{"formula": "zinc-blende Si0.5Ge0.5", "sg": "F-43m", "case": "carbon–vacancy defect pair (C_Si–V_Si), an ordered alloy, net spin 0 μB at charge 0 and 1 μB at charge -1", "xc": "HSE", "remark": "the same atoms are lower as another defect; the spin is unsure", "total mass-weighted distortion ΔQ (0/-1) [amu^½ Å]": 4.83, "largest atomic displacement between the 0 and -1 charge states [Å]": 0.23}
{"formula": "diamond cubic Si", "sg": "Fd-3m", "case": "Mg on Si's site, net spin 3 μB at charge +1 and 2 μB at charge 0", "xc": "r²SCAN", "remark": "the spin is unsure; one charge would lose its carrier to a band", "total mass-weighted distortion ΔQ (+1/0) [amu^½ Å]": 0.59, "largest atomic displacement between the +1 and 0 charge states [Å]": 0.04}
{"formula": "monoclinic hafnium dioxide", "sg": "P2_1/c", "case": "silver at an interstitial site, net spin 1 μB at charge 0 and 0 μB at charge -1", "xc": "r²SCAN", "remark": "one charge is never the lowest (negative U)", "total mass-weighted distortion ΔQ (0/-1) [amu^½ Å]": 5.48, "largest atomic displacement between the 0 and -1 charge states [Å]": 0.59}
{"formula": "4H-carborundum", "case": "rhodium on the silicon site, on the hexagonal site of Si, net spin 2 μB at charge -1 and 3 μB at charge -2", "xc": "HSE", "total mass-weighted distortion ΔQ (-1/-2) [amu^½ Å]": 0.65, "largest atomic displacement between the -1 and -2 charge states [Å]": 0.08}
{"formula": "beta-trisilicon tetranitride", "case": "antimony on the nitrogen site, on the N site with 3 Si neighbours at a mean 1.74 Å, net spin 1 μB at charge -1 and 0 μB at charge -2, in a metastable form at charge -2", "xc": "HSE", "remark": "it has rearranged away from the named sites; one charge is never the lowest (negative U)", "total mass-weighted distortion ΔQ (-1/-2) [amu^½ Å]": 1.99, "largest atomic displacement between the -1 and -2 charge states [Å]": 0.18}
{"formula": "corundum (aluminium oxide)", "case": "phosphorus on the oxygen site, net spin 1 μB at charge +2 and 0 μB at charge +1, in a metastable form at charge +1", "xc": "DD-r2SCAN", "remark": "one charge is never the lowest (negative U)", "total mass-weighted distortion ΔQ (+2/+1) [amu^½ Å]": 2.29, "largest atomic displacement between the +2 and +1 charge states [Å]": 0.24}
{"formula": "germanium", "case": "selenium substitutional, net spin 0 μB at charge +2 and 1 μB at charge +1", "xc": "r²SCAN", "total mass-weighted distortion ΔQ (+2/+1) [amu^½ Å]": 0.62, "largest atomic displacement between the +2 and +1 charge states [Å]": 0.01}
{"formula": "quartz (silicon dioxide)", "sg": "P3_221", "case": "arsenic–hydrogen defect pair (As_Si–H_i), net spin 1 μB at charge +1 and 0 μB at charge 0, in a metastable form at charge 0", "xc": "HSE", "remark": "one charge is never the lowest (negative U)", "total mass-weighted distortion ΔQ (+1/0) [amu^½ Å]": 4.42, "largest atomic displacement between the +1 and 0 charge states [Å]": 0.41}
{"formula": "monoclinic ZrO2", "sg": "P21/c", "case": "Ru on Zr's site, net spin 3 μB at charge +1 and 2 μB at charge 0", "xc": "HSE", "total mass-weighted distortion ΔQ (+1/0) [amu^½ Å]": 1.54, "largest atomic displacement between the +1 and 0 charge states [Å]": 0.15}
{"formula": "wurtzite GaN", "sg": "P63mc", "case": "Sc on Ga's site next to a vacancy of N, net spin 1 μB at charge +2 and 0 μB at charge +1", "xc": "DD-r2SCAN", "total mass-weighted distortion ΔQ (+2/+1) [amu^½ Å]": 3.57, "largest atomic displacement between the +2 and +1 charge states [Å]": 0.27}
{"formula": "monoclinic indium gallium zinc oxide", "sg": "P2/m", "case": "hydrogen–oxygen defect pair (H_i–O_i), with its cations ordered, net spin 1 μB at charge 0 and 0 μB at charge -1", "xc": "HSE", "remark": "one charge is never the lowest (negative U)", "total mass-weighted distortion ΔQ (0/-1) [amu^½ Å]": 6.08, "largest atomic displacement between the 0 and -1 charge states [Å]": 0.54}